Crystal & Symmetry & Case & Method & Remark & Result \\
\hline
(111) surface of iridium with 25% of its fcc hollows occupied by oxygen in a 2×2 superstructure & - & O atom (in OH; bonded to H, and to 2 Ir of the surface; donating an H bond to O) of reacted H2O2 (split into 2 × OH (on Ir)), adsorbate coverage of 0.98 per nm² & PBEsol ΔSCF on r2SCAN+rVV10 geometries & not checked against measurements; other products may be lower & O 1s BE shift from O bonded to H and O in H$_{2}$O$_{2}$ vapor, with the adsorbate-free surface's WF added -4.88 eV \\
α-cristobalite SiO2(101) with 2.4 OSiMe3 and 2.4 OH per nm² & - & O atom (in a molecule with no bond to the surface; bonded to H and C; accepting an H bond from O, donating an H bond to O) of intact adsorbed EtOH, coverage 0.61 per nm² & PBEsol ΔSCF on r2SCAN+rVV10 geometries & not checked against measurements; one of several forms of this termination & core-level O 1s binding-energy shift (relative to O bonded to H and C in gaseous EtOH) -1.26 eV \\
amorphous Al$_{2}$O$_{3}$/monolayer WSe$_{2}$ stack & - & O atom (bonded to 2 Al at 1.68 Å with an angle of 119°; 2.0 Å into the amorphous Al2O3 from the interface) in a stack & r2SCAN ΔSCF on HSE06+D3(BJ) geometries & atoms' shifts narrowly missed their lab check; one small model of the interface & O 1s binding energy shift relative to the average inside the amorphous Al$_{2}$O$_{3}$ -0.68 eV \\
InGaZnO$_{4}$ & P2/m & F interstitial defect adjacent to a Mg atom occupying a Zn lattice site, Ga and Zn ordered in rows, charge -1, atom: O with 2 Ga at 1.81 to 2.02 Å, 1 Mg at 2.06 Å, 1 Zn at 2.09 Å and 1 F at 2.37 Å, 2.1 Å from the defect & r2SCAN ΔSCF & such values missed their lab check & oxygen 1s core-electron binding energy minus its value at the same site in the defect-free lattice -0.80 eV; O 1s core-level shift with respect to the site-averaged pristine bulk value -0.72 eV; initial-state O 1s binding-energy shift with respect to the corresponding site in the pristine crystal -1.02 eV; core-hole screening component of the oxygen 1s XPS chemical shift vs. the same crystallographic site in the defect-free crystal 0.22 eV \\
hydroxylated m-ZrO$_{2}$($\bar{1}$11) slab with 4.5 bridge-bonded OH per nm² of surface & - & O atom (bonded to H and C; donating an H bond to O) of intact adsorbed acetic acid, adsorbate coverage of 0.75 per nm² & r2SCAN ΔSCF on r2SCAN+rVV10 geometries & not checked against measurements; at best metastable, as a reacted form is lower; a bond of the surface opens & ΔE$_{B}$(O 1s) referenced to gas-phase AcOH (O bonded to H and C) -2.52 eV; initial-state part of the O 1s shift (relative to O bonded to H and C in gaseous AcOH) -0.69 eV; final-state (screening) part of the O 1s shift (relative to O bonded to H and C in gaseous AcOH) -1.83 eV \\
hydroxylated α-Al$_{2}$O$_{3}$(0001) surface with 15.3 bridging OH groups per nm² & - & O atom (bonded to C and Sn; accepting an H bond from O; one of 4 alike) of intact adsorbed Sn(OMe)4, adsorbate coverage of 0.73 per nm² & HSE06 ΔSCF on r2SCAN+rVV10 geometries & not checked against measurements & core-level O 1s binding-energy shift (relative to O bonded to C and Sn in gaseous Sn(OMe)4) -1.73 eV \\
MgO & - & O self-interstitial, charge -2, atom: O with 4 Mg at 1.83 Å and 4 O at 2.31 Å, part of the defect & r2SCAN ΔSCF & such values missed their lab check & change in oxygen 1s binding energy from its perfect-crystal value -4.42 eV; O 1s BE shift due to initial-state effects, relative to the perfect lattice -4.78 eV; screening contribution to the O 1s binding-energy shift with respect to the pristine crystal 0.36 eV \\
amorphous In-Ga-Zn oxide (In:Ga:Zn = 2:1:1) & - & O atom (neighbours Ga at 2.03 Å (which has 5 O), In at 2.03 Å (4 O), In at 2.14 Å (5 O), In at 2.39 Å (7 O); 2.75 Å from the defect) at an O vacancy (charge +2; the missing O was bonded to 3 In and 1 Zn; nearest metals In at 2.4 Å, Zn at 2.5 Å, In at 2.6 Å, In at 2.6 Å and In at 3.4 Å) & LAK ΔSCF on r2SCAN geometries & not checked against measurements; a learned potential made the glass; without the cell's charged background, about 0.2 eV higher per unit of positive charge & ΔE$_{B}$(O 1s) with respect to the pristine-film O average 0.39 eV \\
nitrided SiO2 on the polar faces of 4H-SiC & - & O atom (bonded to 1 C at 1.44 Å and 1 Si at 1.63 Å with an angle of 133°; 0.7 Å into the amorphous SiO2 from the interface at the C face (000-1) of 4H-SiC) in a stack & HSE06 ΔSCF & atoms' shifts narrowly missed their lab check; one small model of the interface & O 1s binding energy shift relative to the average inside the amorphous SiO$_{2}$ -0.31 eV \\
rutile SnO$_{2}$ & P4$_{2}$/mnm & Bi atom occupying a Sn lattice site, charge -1, atom: O with 2 Sn at 2.00 to 2.01 Å and 1 Bi at 2.27 Å, 2.3 Å from the defect & PBEsol ΔSCF on r2SCAN geometries & such values missed their lab check & change in oxygen 1s binding energy from its perfect-crystal value -0.88 eV \\
amorphous In-Ga-Zn oxide (In:Ga:Zn = 5:1:6) & - & O atom (neighbours Zn at 1.94 Å (which has 4 O), Zn at 1.96 Å (4 O), Zn at 1.96 Å (4 O), In at 2.28 Å (6 O); 3.84 Å from the defect) at an O vacancy holding one H (charge +1; as H on metal; the missing O was bonded to 2 In and 2 Zn; nearest metals Zn at 2.0 Å, In at 2.2 Å, Zn at 2.2 Å, In at 2.3 Å and Ga at 3.7 Å) & HSE06 ΔSCF on r2SCAN geometries & not checked against measurements; a learned potential made the glass; without the cell's charged background, about 0.2 eV higher per unit of positive charge & ΔE$_{B}$(O 1s) with respect to the pristine-film O average -0.16 eV \\
Al$_{2}$O$_{3}$ on the In-terminated InP(001) surface & - & O atom (bonded to 4 Al at 1.77 to 2.28 Å; 4.8 Å into the amorphous Al2O3 from the interface) in a stack & PBEsol ΔSCF on HSE06 geometries & atoms' shifts narrowly missed their lab check; one small model of the interface & O 1s binding energy shift relative to the average inside the amorphous Al$_{2}$O$_{3}$ -0.32 eV; initial-state component of the oxygen 1s chemical shift from the mean peak position inside the amorphous Al$_{2}$O$_{3}$ -0.25 eV; final-state contribution to the O 1s core-level shift relative to the mean line inside the amorphous Al$_{2}$O$_{3}$ -0.07 eV \\
monoclinic HfO$_{2}$ & - & O-site vacancy adjacent to a Si atom occupying a Hf lattice site, charge -2, on the O site with 3 Hf at 2.04 to 2.14 Å, atom: O with 1 Si at 1.76 Å and 2 Hf at 2.05 to 2.17 Å, 1.8 Å from the defect & PBEsol ΔSCF on r2SCAN geometries & such values missed their lab check & oxygen 1s core-electron binding energy minus its value at the same site in the defect-free lattice -0.21 eV; O 1s core-level shift with respect to the site-averaged pristine bulk value -0.44 eV \\
amorphous HfO2 on amorphous Al2O3 & - & O atom (bonded to 2 Al at 1.85 to 2.04 Å and 1 Hf at 2.19 Å; 2.3 Å from the defect's centre; 1.2 Å into the amorphous Al2O3 from the interface) at an O vacancy (charge +2; 0.5 Å into the amorphous Al2O3 from the interface) in a stack & PBEsol ΔSCF on HSE06 geometries & atoms' shifts narrowly missed their lab check; one small model of the interface; includes a wider rearrangement of the stack; the band offset between the layers probably has the wrong sign & O 1s core-electron binding energy shift (ΔCEBE), zeroed at the interior average of the amorphous HfO$_{2}$ film without the defect 1.67 eV; O 1s core-level shift in the initial-state approximation, relative to the average for atoms inside the amorphous HfO$_{2}$ in the absence of the defect 1.39 eV; final-state relaxation component of the oxygen 1s photoemission shift from the average line inside the amorphous HfO$_{2}$ before the defect is introduced 0.28 eV \\
rutile GeO$_{2}$ & P4$_{2}$/mnm & Ga atom occupying a Ge lattice site, charge -1, atom: O with 2 Ge at 1.85 Å and 1 Ga at 1.94 Å, 1.9 Å from the defect & r2SCAN ΔSCF & such values missed their lab check & change in oxygen 1s binding energy from its perfect-crystal value -0.76 eV; O 1s BE shift due to initial-state effects, relative to the perfect lattice -0.85 eV; screening contribution to the O 1s binding-energy shift with respect to the pristine crystal 0.09 eV \\
(100)-oriented orthorhombic HfO$_{2}$ on amorphous SiO$_{2}$ & - & O atom (bonded to 2 Si at 1.58 to 1.82 Å with an angle of 89°; 2.4 Å from the defect's centre; 2.3 Å into the amorphous SiO2 from the interface) at interstitial O (charge -2; 4.1 Å into the amorphous SiO2 from the interface) in a stack & HSE06 ΔSCF & atoms' shifts narrowly missed their lab check; one small model of the interface; atoms move off their sites; not converged with the cell's size & O 1s core-level shift relative to the same atom in the defect-free structure -3.14 eV \\